First-principles data

the gas-phase insertion Ga(CH3)3 + SiF2 → Ga(SiF2CH3)(CH3)2
functional: r2SCAN-D4//ωB97X-D3(BJ)
ΔH_rxn at 298 K: -175.9 kJ/mol

Cu2O [Pn-3m], H migration by the interstitial mechanism, path: the lowest for long-range travel, charge +1
functional: DFT-PBEsol
remark: not checked against measurements
migration energy ΔEm: 0.28 eV
pressure derivative of the migration barrier, dE_m/dP: 1.3 Å^3
strain derivative of the migration barrier for biaxial strain in the (001) plane (tensile positive), minimum over orientations: -15 meV/%
rate of change of the diffusion barrier with equibiaxial tensile strain in the (001) plane, highest value over orientations: 4 meV/%
lower limit over orientations of the slope of hopping barrier versus tensile strain, uniaxial loading along [110]: -3 meV/%
max. dE_m/dε over orientations (uniaxial stress ∥ [110], tensile ε > 0): 1 meV/%

β-Si3N4(0001) surface with 6.0 NH2 and 6.0 NH groups per nm², surface N atom (bonded to 2 H and Si, and to Hf of the adsorbate; donating an H bond to N; level with the adsorbate-free surface's top heavy atom) beside the adsorbed product of the step Hf-N-H* + SiH2I2 → Hf-N-SiH2I* + HI (earlier: HfCl4 binds at N-H and loses Cl as HCl, then NH3 replaces the grafted group's Cl with NH2, releasing HCl (three times)), coverage 0.67 × 10¹⁴ cm⁻²
functional: HSE06 ΔSCF on r2SCAN+rVV10 geometries
remark: its lab check passed, but had no case like this; the product may have lower forms
N 1s binding energy (referenced to the vacuum level of the adsorbate-free surface, calibrated to one measured line): 401.78 eV
N 1s binding energy shift relative to the substrate peak: 1.34 eV

decomposition of adsorbed CH3N to adsorbed CH3 and adsorbed N on silicon-terminated TiSi(210) (indexed with b < c < a)
functional: RPBE//rev-vdW-DF2
forward activation barrier from the adsorbed reactant: 1.75 eV

gas-phase dissociative electron attachment e⁻ + BMe(NMe2) → B(NMe2) + CH3⁻
functional: PBE0-D3(BJ)//ωB97X-D3(BJ)
remark: not checked against measurements
0 K thermochemical limit for the reaction: 3.22 eV

non-crystalline RuO2 skin on Ru(0001) carrying 3.8 OH groups per nm² (native oxide of ruthenium, modelled), reaction HfCl4 → HfCl3* + Cl* at a full inhibitor layer of acetylacetone (enol) (bound by Hacac + OH* → C5H7O2* + H2O; 2.5 per nm²), 1.57 nm² supercell, gas pressure 10 Pa
functional: transition-state theory on rev-vdW-DF2//r2SCAN+rVV10
remark: not checked against measurements; its electronic state is in doubt; one patch of a glass that a learned potential made; with estimated vibrations
log k (base 10, k in s⁻¹) for the surface reaction from the adsorbed state at 250 °C: 3.1

association complex formed by RhF6 and BH3 in the gas phase before they exchange ligands to yield RhHF5 and BH2F, quartet state
functional: ωB97X-D3(BJ)
r(B–F) for the bond made in the reaction: 1.40 Å
B-F Mayer bond order (bond formed by the reaction): 0.80

cubic BAs [F-43m, no. 216], aluminum atom occupying a boron lattice site (Al_B), neutral point defects, number density 1·10²⁰ cm⁻³
functional: HSE06 (partly with r2SCAN force constants) + T-matrix and Boltzmann transport
remark: the same calculation in r2SCAN missed its lab check
kL (T = 200 K): 273 W/m·K
kL (T = 400 K): 167 W/m·K
kL (T = 600 K): 130 W/m·K